| Crystal | Symmetry | Case | Functional | Cell volume per atom [Å3/atom] |
|---|---|---|---|---|
| Ca2SnGeO6 | I4/m | - | DFT-r2SCAN | 11.5 |
| Ba6Re2N6O | R-3 | +1.6% biaxial strain in the (0001) plane | PET-OMat-S (machine-learned potential) | 23.5 |
| rhombohedral Ni₂Cu₄Al | #160 | - | DFT-r2SCAN | 11.6 |
| monoclinic Pb₂CdSnSe₂S₂ | #6 | (100) biaxial strain, ε = +1.6% | DFT-r2SCAN | 26.3 |
| triclinic YScAlIn₃Te₆ | #1 | - | DFT-PBEsol | 29.9 |
| tetragonal BaCrS₂ | #129 | - | DFT (LDA) | 22.1 |
| Mn2FeCoNi2 | P3m1 | - | SOGGA | 11.2 |
| rhombohedral In₂Al₅P₅N₂ | #160 | - | MACE-MPA-0 (machine-learned potential) | 19.3 |